Simulation summary

bare amorphous InGaZnO4, surface Zn atom (bonded to 3 O, and to N of the adsorbate; 1.5 Å below the adsorbate-free surface's top heavy atom) beside intact adsorbed HfCp(NMe2)3, coverage 0.86 per nm² | r²SCAN ΔSCF on r²SCAN+rVV10 geometries (remark: its lab check passed, but had no case like this; one small patch, and a learned potential made the glass; its calibration, in a metal, may not carry over) | Zn 2p3/2 XPS peak position on a binding-energy scale zeroed at the adsorbate-free surface's vacuum level and calibrated with one measured line 1027.15 eV